First-principles data

Q: What does r2SCAN+rVV10 give for GaWO₃(OH)₃ [No. 173]?
A: The G is 20 GPa and the elastic modulus is 54 GPa.

Q: What does r²SCAN give for orthorhombic Ni₂Si?
A: The G is 72 GPa and the elastic modulus is 195 GPa.
When Ni2Si (Pnma) is measured, the Young's modulus is 160.88 GPa.

Task: estimate the r2SCAN+rVV10 result for CuNiPtTe₃ [No. 12].
Answer: G 21 GPa and elastic modulus 55 GPa

Q: What does PBEsol give for HfNi₆Pt₄ZnAl₈ [No. 139]?
A: The G is 68 GPa and the elastic modulus is 182 GPa.